Li5FeNi4O10 (space group R-3m) | PBE+U | net magnetization 0.5 μ_B/atom
Fe6PtPd intermetallic (space group #123), [100], [001] shear strain component = +2.4% | PBEsol | net magnetization 2.1 μ_B/atom